First-principles data

## Ti₃Fe₅RuSiGe₂ (Cm, #8)
hybrid DFT (HSE06) results
Si–neighbour distance averaged over the 14 closest atoms: 2.635 angstrom
Ge–neighbour distance averaged over the 14 closest atoms: 2.662 angstrom

## Ta₃Si₅Ge (C2, #5)
DFT (r2SCAN) results
Si–neighbour distance averaged over the 14 closest atoms: 2.860 angstrom
Ge–neighbour distance averaged over the 14 closest atoms: 2.869 angstrom